Simulation summary

Q: What does HSE06@PBE give for cubic Na$_8$SeO$_3$ [Pm-3m]?
A: The theoretical bandgap energy is 2.88 eV.